Simulation summary

crystal, space group, system, method, remark, result, lab value
K2NaAlF6, Fm-3m, "neutral K vacancy, 40-atom cell, from the pure elements", DFT (LDA), doubtful: it includes the strain energy of another functional's geometry, defect formation enthalpy ΔH_f 7.2 eV, -
monoclinic AsGaInP(010), Cm, 6.2 Å thick, DFT-r2SCAN, -, conduction band minimum below the vacuum level 4.3 eV, -
monoclinic As2Ni(001), C2/c, 13.1 Å thick, DFT-PBEsol, -, surface energy γ 1.2 J/m^2, -
CdMgCl4, C2/m, "sheet, 5 layers", PBE+D3(BJ), doubtful, harmonic mean of the directional hole effective masses 1.796 m_e, -
rhombohedral Li2NbO6Ta, R3, "tungsten replacing tantalum, 1 of 4 replaced", DFT-r2SCAN, doubtful: it includes the strain energy of another functional's geometry, substitution energy E_sub 3.8 eV, -
orthorhombic PbSn, Pmma, -, DFT-PBEsol, doubtful, mean Fermi velocity ⟨v_F⟩ 6.139 10⁵ m/s, -
CdAgAsO4, Cmcm, -, MACE-MPA-0 (machine-learned potential), -, B_0 89 GPa, -
SbSc3Te6, -, 2D sheet, r2SCAN+rVV10, -, conduction band minimum below the vacuum level 5.0 eV, -
wurtzite BN(11-20), -, 12.7 Å thick, DFT-PBEsol, -, ionization energy 6.7 eV, -
monoclinic GePdRuSi(100), P21, 14.4 Å thick, DFT-PBEsol, -, surface energy γ 1.6 J/m^2, -
hexagonal Al2P3Sc, P-6m2, -, DFT-PBE, -, DOS within ~0.2 eV of E_F 0.184 states/eV per atom, -
wurtzite AsIn(11-20), -, 4.4 Å thick, PBE+D3(BJ), doubtful: it includes the strain energy of another functional's geometry, surface energy γ 0.5 J/m^2, "AsIn (F-43m): surface energy 0.43 J/m² (single crystal, (110) face, indentation)"